Simulation summary

TiVW (P4/nmm, #129); PET-OMAD-S (machine-learned potential) (remark: without LO-TO splitting); highest phonon wavenumber at q = 0 (without LO–TO splitting): 271 1/cm
LiScIrSb (F-43m); PET-OMAD-S (machine-learned potential) (remark: without LO-TO splitting); highest phonon wavenumber at q = 0 (without LO–TO splitting): 356 1/cm
SrSbS2I (P2_1/m, #11); SevenNet-0 (machine-learned potential) (remark: without LO-TO splitting); highest phonon wavenumber at q = 0 (without LO–TO splitting): 317 1/cm
Ba2CrO3F (P4/nmm); PET-OMat-S (machine-learned potential) (remark: without LO-TO splitting); highest phonon wavenumber at q = 0 (without LO–TO splitting): 575 1/cm